{"formula": "wurtzite GaN", "case": "(Mn(Ga) + F(i)) complex, charge -1, spin 2, about Cs symmetry, nucleus: Ga with 4 N at 1.94 to 1.95 Å, 3.19 Å from the atom with the most spin, mean of 2 alike", "xc": "hybrid DFT (HSE06)", "remark": "the isotropic part lacks core polarization", "isotropic ⁶⁹Ga hyperfine coupling a [MHz]": 16.4, "axial ⁶⁹Ga hyperfine coupling b (A∥ = a + 2b) [MHz]": 1.04}